r2SCAN+rVV10 gives Pu3I3Cl5 (space group Amm2) a states at Fermi level with spin-orbit coupling of 0.93 per eV per atom.
r2SCAN predicts that Sr3Pt2Ga4 (space group C2/m) has a states at Fermi level with spin-orbit coupling of 0.60 per eV per atom.
r2SCAN gives La6PtSn2 (space group P-62m) a states at Fermi level with spin-orbit coupling of 0.92 per eV per atom.
r2SCAN gives V2Fe3Pt3 (space group Pmmm) a states at Fermi level with spin-orbit coupling of 0.53 per eV per atom and a cohesive energy with spin-orbit coupling of 5.23 eV/atom.
r2SCAN predicts that TaMoCo6 (space group P-6m2) has a states at Fermi level with spin-orbit coupling of 0.57 per eV per atom.
r2SCAN gives MnPd3Pt2 (space group Cmmm) a states at Fermi level with spin-orbit coupling of 0.92 per eV per atom.
r2SCAN+rVV10 predicts that Cu3TiTe3Se (space group R3m) has a states at Fermi level with spin-orbit coupling of 0.86 per eV per atom.
r2SCAN gives LiPu4F10 (space group P-1) a states at Fermi level with spin-orbit coupling of 0.83 per eV per atom.
r2SCAN gives TaAgAl (space group P21/m) a states at Fermi level with spin-orbit coupling of 0.46 per eV per atom.
r2SCAN predicts that V2RhPt8 (space group C2/m) has a states at Fermi level with spin-orbit coupling of 0.93 per eV per atom and a cohesive energy with spin-orbit coupling of 5.42 eV/atom.
r2SCAN gives Hf6FeSn2 (space group P-62m) a states at Fermi level with spin-orbit coupling of 0.76 per eV per atom.
r2SCAN+U+rVV10 gives MnIF2 (space group C2/m) a states at Fermi level with spin-orbit coupling of 0.19 per eV per atom.
r2SCAN predicts that SrIrGa (space group P4/nmm) has a states at Fermi level with spin-orbit coupling of 0.26 per eV per atom.
r2SCAN predicts that Pd8AuAl2 (space group Immm) has a states at Fermi level with spin-orbit coupling of 0.38 per eV per atom.
r2SCAN gives Cu3Sb (space group P63/mmc) a states at Fermi level with spin-orbit coupling of 0.24 per eV per atom.
r2SCAN predicts that Y2Ru3PtSi4 (space group P-4m2) has a states at Fermi level with spin-orbit coupling of 0.35 per eV per atom and a cohesive energy with spin-orbit coupling of 6.05 eV/atom.